First-principles data

- rutile GeO2 (space group No. 136), boron interstitial (B_i): HSE06 hybrid DFT shortest B–O separation, defect charge +3 1.49 Å, shortest B–O separation, defect charge +1 1.47 Å